{"formula": "SiC", "sg": "P63mc", "case": "B migration by the vacancy mechanism, 4H, on C's site, paired with a vacancy of C, charge -1", "xc": "HSE06", "2D migration barrier in the (0 0 1) plane [eV]": 4.17, "highest TS energy among impurity hops [eV]": 3.31}